We ran r2SCAN+D3(BJ) on Se substituting for S in 1T-NbS2 in P-3m1 (1 in 18) and found that its substitution energy is 0.46 eV.
We ran PBEsol on ZnHgPb8Se8Te2 in Amm2 (remark: doubtful: the cell and its end members may not have kept one structure) and found that its energy of mixing from HgPb4Se4Te and ZnPb4Se4Te in the I4mm structure is -0.080 meV/atom.